Relaxed structures from a DFT study of the reaction CH3CH(CH3)OH* → CH3CH(CH3)O* + H* on Mo(110) precovered with 1.7 PhEt per nm²

They can include metastable forms and reference structures, such as a clean host or a free molecule. Learned potentials proposed many of the starting structures, and made any amorphous part.

A slab (C24H30Mo100), relaxed in rev-vdW-DF2 with the first 50 atoms held:
154
Lattice="13.6343 0 0 -4.5448 12.8545 0 0 0 25" pbc="T T F"
Mo 0 0 6
Mo 2.727 0 6
Mo 5.454 0 6
Mo 8.181 0 6
Mo 10.907 0 6
Mo -0.909 2.571 6
Mo 1.818 2.571 6
Mo 4.545 2.571 6
Mo 7.272 2.571 6
Mo 9.998 2.571 6
Mo -1.818 5.142 6
Mo 0.909 5.142 6
Mo 3.636 5.142 6
Mo 6.363 5.142 6
Mo 9.089 5.142 6
Mo -2.727 7.713 6
Mo 0 7.713 6
Mo 2.727 7.713 6
Mo 5.454 7.713 6
Mo 8.181 7.713 6
Mo -3.636 10.284 6
Mo -0.909 10.284 6
Mo 1.818 10.284 6
Mo 4.545 10.284 6
Mo 7.272 10.284 6
Mo 0.909 1.286 8.226
Mo 3.636 1.286 8.226
Mo 6.363 1.286 8.226
Mo 9.089 1.286 8.226
Mo 11.816 1.286 8.226
Mo 0 3.856 8.226
Mo 2.727 3.856 8.226
Mo 5.454 3.856 8.226
Mo 8.181 3.856 8.226
Mo 10.907 3.856 8.226
Mo -0.909 6.427 8.226
Mo 1.818 6.427 8.226
Mo 4.545 6.427 8.226
Mo 7.272 6.427 8.226
Mo 9.999 6.427 8.226
Mo -1.818 8.998 8.226
Mo 0.909 8.998 8.226
Mo 3.636 8.998 8.226
Mo 6.363 8.998 8.226
Mo 9.089 8.998 8.226
Mo -2.727 11.569 8.226
Mo 0 11.569 8.226
Mo 2.727 11.569 8.226
Mo 5.454 11.569 8.226
Mo 8.181 11.569 8.226
Mo -0.004 0.007 10.436
Mo 5.454 0 10.427
Mo 7.265 2.573 10.433
Mo 9.093 5.151 10.444
Mo 5.444 7.709 10.433
Mo 10.906 7.7 10.439
Mo -0.912 10.277 10.436
Mo 7.271 10.287 10.443
Mo 6.382 12.845 10.449
Mo 2.736 0.002 10.474
Mo 1.807 2.575 10.452
Mo 4.55 2.556 10.464
Mo 9.987 2.58 10.462
Mo 12.715 2.568 10.462
Mo -1.812 5.137 10.474
Mo 0.915 5.144 10.452
Mo 3.654 5.136 10.463
Mo 6.381 5.143 10.461
Mo -0.017 7.713 10.452
Mo 2.706 7.734 10.469
Mo 8.165 7.72 10.476
Mo 1.808 10.308 10.454
Mo 4.555 10.266 10.451
Mo 9.995 10.285 10.477
Mo 3.642 12.843 10.478
Mo 0.91 1.296 12.59
Mo 3.609 1.328 12.581
Mo 9.12 1.277 12.57
Mo 11.809 1.304 12.587
Mo 0.002 3.854 12.613
Mo 2.689 3.873 12.598
Mo 10.922 3.864 12.599
Mo -0.886 6.421 12.591
Mo 1.827 6.401 12.59
Mo 4.539 6.435 12.571
Mo 7.251 6.431 12.584
Mo 9.992 6.423 12.573
Mo 3.647 8.987 12.579
Mo 9.129 8.965 12.585
Mo 2.725 11.543 12.567
Mo -2.751 11.629 12.588
Mo 6.338 1.3 12.656
Mo 8.164 3.841 12.697
Mo 5.425 3.883 12.747
Mo -1.812 9 12.682
Mo 0.93 8.979 12.746
Mo 6.37 9.011 12.702
Mo -0.005 11.548 12.671
Mo 5.418 11.585 12.744
Mo 8.168 11.569 12.698
C 7.964 2.08 14.579
C 7.956 9.831 14.594
C -1.531 10.823 14.626
C 6.676 1.427 14.843
H 8.854 1.459 14.838
C 6.936 4.299 14.844
C -0.568 8.543 14.813
C 5.509 10.026 14.823
C 0.92 10.533 14.791
C 5.508 2.255 14.869
C 8.146 3.511 14.87
C 5.613 3.699 14.934
C 0.798 9.072 14.91
C 6.67 9.165 14.871
H 8.838 9.205 14.859
C -1.728 9.393 14.858
C 8.114 11.257 14.888
C -0.218 11.413 14.857
H -2.386 11.479 14.895
C 5.612 11.477 14.926
C 6.938 12.069 14.89
H 1.888 10.941 15.122
H 11.576 0.254 15.225
H 4.56 1.819 15.208
H 7.016 5.33 15.203
H -0.694 7.51 15.168
H 4.568 9.59 15.182
H 6.654 0.442 15.315
H 10.244 3.484 15.357
H 4.808 4.263 15.411
H -2.623 9.042 15.374
H 9.024 11.63 15.36
H 4.811 12.022 15.434
H -0.133 12.383 15.352
H 7.496 7.297 15.481
H 9.455 5.048 15.6
H 1.71 7.249 15.587
H 5.725 7.389 15.624
H 2.803 8.625 15.551
C 9.311 3.96 15.726
C 6.66 7.958 15.78
C 1.77 8.331 15.808
C 9.11 3.622 17.209
C 6.81 8.334 17.261
C 1.509 8.587 17.298
H 8.993 2.536 17.355
H 7.744 8.89 17.434
H 1.596 9.659 17.535
H 8.204 4.11 17.602
H 0.495 8.264 17.58
H 5.974 8.97 17.591
H 9.968 3.955 17.811
H 6.826 7.435 17.897
H 2.228 8.039 17.925
